1. monoclinic HfO2 [P2_1/c], point defect Si_Hf, in the q = 0 charge state: DFT-r2SCAN Bader charge of Hf (one atom 3.8 Å from the defect's centre) 2.65 e